{"formula": "reaction NbH2Cp2* → NbHCp2* + H* on Si-terminated NbSi2(10-12)", "xc": "rev-vdW-DF2", "length of the breaking Nb-H bond in the transition state [angstrom]": 2.60, "magnitude of the TS imaginary frequency with the slab atoms held fixed [cm-1]": 512, "net charge on the adsorbate at the saddle point (Bader partitioning) [e]": 0.00, "zero-point energy correction to the forward activation energy [eV]": -0.07}